ωB97X-D3(BJ) gives gaseous ZrOI2⁺ (doublet, cation of: diiodooxozirconium) a zero-point energy of 0.116 eV.
ωB97X-D3(BJ) gives gaseous SnCl4(py)⁺ (doublet, in loosely held pieces, cation of: tetrachloro(pyridine)tin) (remark: DFT may falsely share the charge between the ion's pieces) a zero-point energy of 2.593 eV.
ωB97X-D3(BJ) predicts that gaseous SnH (name: tin monohydride) has a zero-point energy of 0.109 eV and a harmonic wavenumber of 1759 cm-1.
ωB97X-D3(BJ) gives gaseous TaCl5(CO)⁻ (doublet, anion of: carbonylpentachlorotantalum) a zero-point energy of 0.370 eV, a lowest harmonic wavenumber of 56 cm-1 and a highest harmonic wavenumber of 2140 cm-1.
ωB97X-D3(BJ) predicts that gaseous CuCp2 (name: bis(cyclopentadienyl)copper) has a zero-point energy of 4.534 eV.
ωB97X-D3(BJ) gives gaseous NH2F⁻ (doublet, in loosely held pieces, anion of: fluoroamine) a zero-point energy of 0.566 eV.
ωB97X-D3(BJ) gives gaseous In(OMe)3 (name: trimethoxoindium) a zero-point energy of 3.378 eV.
ωB97X-D3(BJ) gives gaseous CrF4⁺ (doublet, cation of: chromium tetrafluoride) a zero-point energy of 0.290 eV, a lowest harmonic wavenumber of 105 cm-1 and a highest harmonic wavenumber of 974 cm-1.
ωB97X-D3(BJ) gives gaseous Si2F6⁺ (doublet, cation of: hexafluorodisilane) a zero-point energy of 0.528 eV and a highest harmonic wavenumber of 1118 cm-1.
ωB97X-D3(BJ) predicts that gaseous ZrCl3(OSiMe3) (name: trichloro(trimethylsiloxo)zirconium) has a zero-point energy of 3.257 eV.
ωB97X-D3(BJ) predicts that gaseous MoCp(CO)3⁻ (singlet, anion of: tricarbonyl(cyclopentadienyl)molybdenum) has a zero-point energy of 2.978 eV.
ωB97X-D3(BJ) predicts that gaseous NbO⁺ (triplet, cation of: niobium monoxide) has a zero-point energy of 0.070 eV and a harmonic wavenumber of 1135 cm-1.